{"compound": "Sn4CuNi2", "space_group": "R-3m", "system": "(10-11) facet, 3.6-Å-thick slab", "method": "HISS", "density of states within about 0.2 eV of the Fermi level [states/eV per atom]": 0.449}
{"compound": "Al2PtCa", "space_group": "R3m", "system": "(11-20) facet, 10.8-Å-thick slab", "method": "MS0", "remark": "doubtful", "density of states within about 0.2 eV of the Fermi level [states/eV per atom]": 0.406}
{"compound": "Hg3Cd2S2Se3", "space_group": "Cm", "method": "Stillinger-Weber (force field)", "transverse speed of sound in a polycrystal [km/s]": 1.922, "elastic Debye temperature [K]": 213.9}
{"compound": "CrMn2Co", "space_group": "Fm-3m", "system": "Ni substituting for Co, 1 in 8", "method": "DFT-PBEsol", "remark": "doubtful", "density of states within about 0.4 eV of the Fermi level [states/eV per atom]": 0.661, "spin polarisation near the Fermi level [%]": 13.77, "net spin moment of the cell [μB]": 38.09, "largest spin moment on one atom [μB]": 2.351}
{"compound": "TiWO4", "space_group": "I-4m2", "system": "substitutional nitrogen impurity at the oxygen site (next to 2 Ti and 1 W), 12.5% N-doped", "method": "DFT-HSE06", "remark": "doubtful: the cells may differ in a second way, such as a distortion that only some of them made, so their differences needn't come from the stated change", "density of states within about 0.4 eV of the Fermi level [states/eV per atom]": 0.080}
{"compound": "Al2MgO4", "space_group": "Cmcm", "system": "substitutional germanium impurity at the magnesium site, sublattice concentration 1/6", "method": "SevenNet-0 (machine-learned potential)", "substitution energy [eV]": 5.25}
{"compound": "AlCuNi2", "space_group": "I4/mmm", "system": "(100) facet, 9.3-Å-thick slab", "method": "mBEEF", "density of states within about 0.2 eV of the Fermi level [states/eV per atom]": 0.417}
{"compound": "In3Pd2Ca2", "space_group": "C2/m", "system": "(001) facet, 13.6-Å-thick slab", "method": "DFT-r2SCAN", "mean distance to the nearest neighbour [Å]": 2.807, "distance between the film's outermost nuclei [Å]": 12.60, "shortest distance between two atoms [Å]": 2.727}
{"compound": "Zn3Hg2Se4Te", "space_group": "Cm", "system": "substitutional cadmium impurity at the mercury site (site 2 of 2), sublattice concentration 1/6", "method": "DFT-r2SCAN", "substitution energy [eV]": -1.03}
{"compound": "AlInPSb", "space_group": "P3m1", "method": "DFT-r2SCAN", "formation energy [eV/atom]": -0.31}
{"compound": "AlGa8Pd6", "space_group": "R-3", "method": "DFT-r2SCAN", "lattice constant a [Å]": 7.348, "lattice constant c [Å]": 15.51, "density [g/cm³]": 8.403, "mean distance to the nearest neighbour [Å]": 2.533, "shortest distance between two atoms [Å]": 2.524}
{"compound": "In4ScN5", "system": "(100) thin film, roughly 7 Å in thickness, corresponding to a {310} face of the cubic parent", "method": "v2-sregTM", "work function [eV]": 4.44}